Q: What does r2SCAN+rVV10 give for the ZrSSe/ZrSe2 heterobilayer (ZrSSe on top, S-Zr-Se from the bottom) with the top layer slid 7/12 of the long cell diagonal from AbC CbA stacking (site labels read bottom to top with capitals for anions, layers strained to one common lattice, AbC AcB stacking at 1/3) (remark: not checked against measurements)?
A: The stacking energy with respect to AbC AcB is 6.80 meV per unit cell, the perpendicular distance between facing atomic planes of neighbouring layers is 3.167 angstrom and the potential step ΔV (upper minus lower vacuum) is -100.6 mV.

Q: What does rev-vdW-DF2 give for a MgCl2 layer stacked antiparallel on PtS2 in the AbC CbA configuration (stacking order: bottom → top, anions: uppercase, in-plane lattices: strained to match) (remark: not checked against measurements)?
A: The stacking energy with respect to AbC AcB is 55.70 meV per unit cell, the perpendicular distance between facing atomic planes of neighbouring layers is 3.649 angstrom and the potential step ΔV (upper minus lower vacuum) is 87.6 mV.

Task: estimate the HSE06-D3(BJ) on r2SCAN+rVV10 geometries result for an antiparallel bilayer of MgCl2 on ZrS2 in AbC BaC stacking (sites lettered from the bottom, anions in capitals, strained to a common lattice) (remark: not checked against measurements; sensitive to the layer spacing, which this method didn't relax).
Answer: stacking energy with respect to AbC AcB 9.35 meV per unit cell